formula	symmetry	system	functional	remark	result
tetragonal CaAgF4	I4/mcm, tetragonal	-	a search for hops corrected in HSE06 (with a learned potential, which alone relaxed some or all structures)	here with no correction for the supercell's size	HSE06 migration energy for three-dimensional vacancy-mediated F diffusion 0.878 eV
orthorhombic AgSbSe	Pnma, orthorhombic	-	r2SCAN	-	atomic volume 29.5 Å3/atom
orthorhombic CuAu	Imma, orthorhombic	neutral vacancy on the Cu sublattice (V_{Cu})	r2SCAN	-	vacancy-induced change in total magnetic moment 0.00 μB
triclinic Ag24IrP7Te32	P1, triclinic	-	r2SCAN+rVV10	-	modulus of rigidity 12 GPa; modulus of elasticity 32 GPa
tetragonal Ti4Ga2AlGe5	I-4m2, tetragonal	H at an interstitial site (H_{i})	r2SCAN	-	binding energy for single-H insertion -0.10 eV; volume change on inserting one H atom 2.0 Å³; total magnetic moment of the cell with one extra H atom relative to the pristine cell 0.00 μB
monoclinic La2Sn2O7 (lanthanum stannate)	P2_1/m, monoclinic	(011) face	r2SCAN+rVV10	-	surface energy per unit area 0.69 J m-2
chalcopyrite BeGeP2	-	-	evGW0 from r2SCAN	-	minimum direct band gap (evGW0) 2.17 eV
orthorhombic PdIn6Sn2	Amm2, orthorhombic	-	r2SCAN	-	bulk modulus B_0 53 GPa